vacant O site in amorphous InGaZnO4 (270 K/ps quench), N = 168 atoms, sample 5
functional: HSE06 (relaxed in HSE06) + transition-state theory with r2SCAN prefactors
remark: a learned potential made the glass; not checked against measurements; corrected for the glass's own relaxation; a lower path may be missing
log10 of the defect's diffusivity in cm²/s (charge +2, at 100 °C): -15.8
log10 of the defect's diffusivity in cm²/s (charge +2, at 200 °C): -13.0
log10 of the defect's diffusivity in cm²/s (charge +2, at 300 °C): -11.3
log10 of the defect's diffusivity in cm²/s (charge +2, at 400 °C): -10.0

gaseous Ir(allyl)(CO), name: (allyl)(carbonyl)iridium
functional: ωB97X-D3(BJ)
zero-point energy: 2.171 eV

otherwise hydrogen-terminated Si(110) surface, reaction C2H2(g) → C2H2* (addition to dangling bonds; one C atom bonds to each site) at two top atoms that surface each other across a trough (bare Si and bare Si), A = 1.25 nm² per surface cell
functional: r2SCAN+rVV10
length of the new C-Si bond in the product (shorter of two): 1.89 Å
length of the new C-Si bond in the product (longer of two): 1.89 Å

HfO2/SiO2 on Si(001) (model 2), O atom (bonded to 1 Si at 1.62 Å and 2 Hf at 2.18 to 2.31 Å; 0.1 Å into the amorphous SiO2 from the SiO2/HfO2 interface nearest the channel's lower face) in a stack
functional: HSE06 ΔSCF
remark: atoms' shifts narrowly missed their lab check; one small model of the interface
core-level O 1s binding-energy shift (relative to the mean line inside the amorphous SiO2 on the channel's upper face): -0.77 eV